formula, case, method, remark, Q_Bader of Ir (ground state) [e], "net Bader charge of the core-ionized iridium atom, core-hole charge included [e]"
bare Ir(111), "surface Ir atom (bonded to 9 Ir, and to Si of the adsorbate; 0.1 Å above the adsorbate-free surface's top heavy atom) beside reacted SiCl4 (split into Cl3Si (on Ir) and Cl (on Ir)), coverage 0.98 per nm²", r2SCAN on r2SCAN+rVV10 geometries, other products may be lower, -0.62, -0.73